Computed values

1. SbSe3Si [R-3, #148], nanosheet, 1L nanosheet: r2SCAN+D3(BJ)-ATM+SOC hole mass (harmonic mean over directions) 0.679 m_e
2. alpha-MgCl2 [R-3m]: rev-vdW-DF2 hole mass (harmonic mean over directions) 1.221 m_e
3. CoPSe [Pca21, #29]: HISS (remark: doubtful) hole mass (harmonic mean over directions) 0.314 m_e
4. CsK2At3 [P-3m1]: r2SCAN+D3(BJ)-ATM+SOC hole mass (harmonic mean over directions) 0.735 m_e